compound; symmetry; case; method; result; observed
3R graphite (carbon); -; +1.5% uniaxial strain along [11-20], other dimensions held; rev-vdW-DF2; calculated band-gap energy 0.0 eV; unstrained C (diamond, Fd-3m): band gap 5.5 eV (298 K)
rhombohedral VPd₂Au; R-3m, rhombohedral; -; WC; "average DOS within approximately ±0.2 eV of the Fermi level 0.912 states/eV per atom; mean carrier speed at the Fermi energy 4.067 10⁵ m/s"; -